Calculated properties

non-crystalline InGaZnO4, O atom (neighbours Zn at 1.99 Å (which has 4 O), In at 2.01 Å (5 O), In at 2.18 Å (6 O); 3.32 Å from the defect) at an O vacancy (charge 0; the missing O was bonded to 1 In and 3 Zn; nearest metals Zn at 1.6 Å, In at 1.7 Å, Zn at 1.8 Å, Zn at 2.8 Å and Zn at 3.3 Å) by DFT (r2SCAN) (remark: such values missed their lab check; a learned potential made the glass; includes a lasting rearrangement of the glass) => quadrupole coupling C_Q of ¹⁷O 3.58 MHz, field-gradient asymmetry η 0.67